Calculated properties

Q: What does HSE06-D3(BJ)//r2SCAN+rVV10 give for the reaction Hf(acnac)2* + 2 F* → Hf vacancy + HfF2(acnac)2(g) (acnac = 4-iminopent-2-en-2-olate) at a top Hf atom (originally bonded to already come out onto the surface, 6.3 Å from its site, and has 6 F) on fluorine-terminated m-HfO2(-111) with a F surface density of 18.3 nm⁻² (rebuilt surface, 1.31 nm² simulation cell) (remark: not checked against measurements; the surface has many rebuilt forms, and lower ones may exist; the surface is metastable, as it has a lower form)?
A: The energy to desorb the etch product is 4.15 eV.

Q: What does ωB97M-V//r2SCAN+rVV10 give for the reaction Al(NMe3)2* + 3 F* → AlF3(NMe3)2(g) at the added Al atom (originally bonded to 5 F) on α-AlF3 (01-12) surface with one additional AlF3 unit on it (periodic surface cell, 1.92 nm² in area) (remark: not checked against measurements; a state may be metastable)?
A: The energy to desorb the etch product is 2.59 eV.

Q: What does rev-vdW-DF2//r2SCAN+rVV10 give for the reaction AlH* + 2 F* → Al vacancy + AlHF2(g) at a top Al atom (originally bonded to 2 O and 2 F) on amorphous Al2O3 with 7.2 F per nm² (1.11 nm² cell) (remark: not checked against measurements; one patch of a glass that a learned potential made; the surface is metastable, as it has a lower form)?
A: The energy to desorb the etch product is 2.59 eV.